## La₂NHCl₂ (Ibam, orthorhombic), Se substitutional on Cl (SeCl)
r2SCAN, against HSE06's band edges results
donor CTL below the CB minimum: 2.29 eV
energy of the defect's acceptor level (E_VBM = 0): 1.73 eV
ionisation energy of the defect's deepest level with respect to the closer band edge: 1.73 eV

## MgP₂ (Pna2₁, orthorhombic), Nb substitutional on P (NbP)
r2SCAN, against HSE06's band edges results
donor CTL below the CB minimum: 1.40 eV
energy of the defect's acceptor level (E_VBM = 0): 0.65 eV
ionisation energy of the defect's deepest level with respect to the closer band edge: 0.65 eV
defect emission peak energy: 0.99 eV
defect capture barrier Eb (classical): 0.87 eV

## MoSr₃O₆ (R3̄, rhombohedral), W substitutional on Mo (WMo)
r2SCAN, against HSE06's band edges results
donor CTL below the CB minimum: 3.11 eV
ionisation energy of the defect's deepest level with respect to the closer band edge: 0.81 eV

## TaAlO₄ (C2/m, monoclinic), Fe substitutional on Al (FeAl)
r2SCAN, against HSE06's band edges results
donor CTL below the CB minimum: 4.14 eV
energy of the defect's acceptor level (E_VBM = 0): 4.16 eV
ionisation energy of the defect's deepest level with respect to the closer band edge: 1.60 eV

## Ba₅Ge₂N₆ (P2₁2₁2₁, orthorhombic), K substitutional on Ba (KBa)
r2SCAN, against HSE06's band edges results
donor CTL below the CB minimum: 1.98 eV
ionisation energy of the defect's deepest level with respect to the closer band edge: 0.62 eV
acceptor transition level of the dopant relative to the valence-band maximum: 0.62 eV

## ordered MgSe₀.₇₅S₀.₂₅ (R3m, rhombohedral), N interstitial (Nᵢ)
r2SCAN+rVV10, against HSE06's band edges results
donor CTL below the CB minimum: 2.37 eV
energy of the defect's acceptor level (E_VBM = 0): 2.00 eV
ionisation energy of the defect's deepest level with respect to the closer band edge: 1.69 eV

## Bi₂Si₂O₇ (C2/m, monoclinic), C interstitial (Cᵢ)
r2SCAN, against HSE06's band edges results
donor CTL below the CB minimum: 1.26 eV
ionisation energy of the defect's deepest level with respect to the closer band edge: 1.72 eV

## Mg2SnGeN4 (Pmn21), interstitial P
r2SCAN, against HSE06's band edges results
donor CTL below the CB minimum: 0.75 eV
ionisation energy of the defect's deepest level with respect to the closer band edge: 1.24 eV

## hexagonal GaN, Co substitutional on Ga (CoGa)
r2SCAN, against HSE06's band edges results
donor CTL below the CB minimum: 2.50 eV
energy of the defect's acceptor level (E_VBM = 0): 1.85 eV
ionisation energy of the defect's deepest level with respect to the closer band edge: 1.35 eV

## Zn2Mo3O8 (P63mc), N on O's site
r2SCAN, against HSE06's band edges results
donor CTL below the CB minimum: 1.92 eV
energy of the defect's acceptor level (E_VBM = 0): 1.39 eV
ionisation energy of the defect's deepest level with respect to the closer band edge: 1.39 eV
defect emission peak energy: 0.88 eV
defect capture barrier Eb (classical): 0.30 eV

## InLa₃O₆ (Cmc2₁, orthorhombic), Cl interstitial (Clᵢ)
r2SCAN, against HSE06's band edges results
donor CTL below the CB minimum: 2.79 eV
ionisation energy of the defect's deepest level with respect to the closer band edge: 1.53 eV
energy of the defect's acceptor level (E_VBM = 0): 1.53 eV

## HgAg₂GeTe₃S (Cm, monoclinic), Zn interstitial (Znᵢ)
r2SCAN+rVV10, against HSE06's band edges results
donor CTL below the CB minimum: 0.20 eV
ionisation energy of the defect's deepest level with respect to the closer band edge: 0.20 eV

## ZrMgO₃ (R3c, rhombohedral), Ne interstitial (Neᵢ)
r2SCAN, against HSE06's band edges results
donor CTL below the CB minimum: 5.48 eV
ionisation energy of the defect's deepest level with respect to the closer band edge: 0.98 eV

## pyrochlore Sc₂Si₂O₇, Sb substitutional on Si (SbSi)
r2SCAN, against HSE06's band edges results
donor CTL below the CB minimum: 0.87 eV
energy of the defect's acceptor level (E_VBM = 0): 4.81 eV
ionisation energy of the defect's deepest level with respect to the closer band edge: 0.87 eV
defect emission peak energy: 4.22 eV
defect capture barrier Eb (classical): 6.69 eV

## cotunnite-type CaF₂, Cu interstitial (Cuᵢ)
r2SCAN, against HSE06's band edges results
donor CTL below the CB minimum: 2.95 eV
ionisation energy of the defect's deepest level with respect to the closer band edge: 3.53 eV
energy of the defect's acceptor level (E_VBM = 0): 7.07 eV

## Bi₁₂SiO₂₀ (I23, cubic), Pd substitutional on Si (PdSi)
r2SCAN, against HSE06's band edges results
donor CTL below the CB minimum: 2.48 eV
energy of the defect's acceptor level (E_VBM = 0): 1.13 eV
ionisation energy of the defect's deepest level with respect to the closer band edge: 1.67 eV